{"formula": "Y2PtGe2", "sg": "P4/mbm", "xc": "r2SCAN meta-GGA", "avg. Im ε_inter for λ from 800 to 2500 nm": 20}